Computed values

monoclinic LaAs2P (space group Pm, monoclinic), at 300 kelvin by DFT (r2SCAN) → frequency at 50% cumulative lattice thermal conductivity 60 cm-1, frequency at 90% cumulative lattice thermal conductivity 120 cm-1
orthorhombic La2Se3 (space group Pnma, orthorhombic), at 300 kelvin by r2SCAN+rVV10 → κL ∥ a (within one 100 nm grain) 1.7 W/(m K), lattice thermal conductivity along the b axis within a single 100 nm grain 2.5 W/(m K), κL along c in a single 100 nm grain 1.6 W/(m K)
half-Heusler MgNiBi (space group F-43m) by PBEsol + spin-orbit coupling → plasma frequency ωp 5.0 eV, vF,rms 0.63 ×10⁶ m/s, total DOS at the Fermi level (both spins) 0.47 per eV per atom, λ 0.27, transport electron-phonon coupling constant 0.26, phonon energy at which the cumulative transport electron-phonon coupling reaches half its total 17 meV
cubic Ba2TiSnO6 (space group Fm-3m, cubic) by DFT (r2SCAN) → vibrational frequency with the highest IR intensity 243 cm-1, maximum IR mode intensity 8572 km/mol, ΣI_IR 12966 km/mol, maximum polar LO phonon wavenumber 689 cm-1